r²SCAN+rVV10 run on tetragonal (P42/nmc) HfO2 with La on 6.25% of the cation sites and Nb on 6.25% of the cation sites, clamped to the polar phase's (001) plane at -2% biaxial strain, in its own lowest orientation, one quasi-random Hf28La2Nb2O64 cell (remark: the tetragonal cell is distorted, and is tetragonal only on average) finished: volume per cation site = 33.71 Å³, mean in-plane stress (positive if tensile) = -5.0 GPa